- a-InGaZnO4 (cooling rate 3 K/ps), O atom (bonded to 2 In and 1 Ga at 1.84 to 2.11 Å), defect-free, quenched sample 3: LAK on r²SCAN geometries (remark: such values missed their lab check; a learned potential made the glass) ¹⁷O NMR quadrupolar coupling parameter C_Q 5.55 MHz